According to r²SCAN+rVV10, the point defect Re_{Ge} in ordered GeSe0.75S0.25 (P-1) (an ordered alloy, on the 2i site with 1 S + 2 Se neighbours at a mean 2.53 Å) has a d_min(Re–S), q = +1 of 2.39 Å, a Re off-site displacement, q = +1 of 0.88 Å, a d_min(Re–S), q = 0 of 2.41 Å, a Re off-site displacement, q = 0 of 0.94 Å, a d_min(Re–S), q = -1 of 2.47 Å and a Re off-site displacement, q = -1 of 0.92 Å.